- HfS2BrCl in P1: DFT (r2SCAN) (remark: doubtful: it includes the strain energy of another functional's geometry) energy of mixing from HfS2Br2 and HfS2Cl2 in the P-1 structure 3.907 meV/atom